Simulation summary

When the (100) surface of Ga₂Sr₅ [C2/c] (film 9.0 angstroms in thickness) is calculated with DFT-HSE06 (remark: doubtful: it includes the strain energy of another functional's geometry), the surface formation energy is 0.44 J m-2.